DFT results

Task: estimate the PET-MAD-S 1.6 (machine-learned potential) result for LaTlSeTe(11-20) surface in R3m, rhombohedral (4.5 Å thin film).
Answer: specific surface energy 0.41 J m⁻²

Q: What does PBEsol give for the point defect Mn_W in BaW2O6 in C2/m, monoclinic (1 of 8 replaced)?
A: The ΔE_sub is 0.93 eV.